Simulation summary

As1 Ga1, complex of Li in an interstitial position and C incorporated on the As sublattice, charge 0 by r2SCAN => average net Bader charge of 3 gallium atoms at a distance of 2.1 Å from the defect centre 0.76 e, average net Bader charge of 3 arsenic atoms at a distance of 3.1 Å from the defect centre -0.82 e, QTAIM charge of a single Ga atom 3.2 Å away from the defect centre 0.81 e, average net Bader charge of 3 gallium atoms at a distance of 3.7 Å from the defect centre 0.63 e, average net Bader charge of 4 arsenic atoms at a distance of 4.1 Å from the defect centre -0.67 e, average net Bader charge of 5 gallium atoms at a distance of 5.4 Å from the defect centre 0.66 e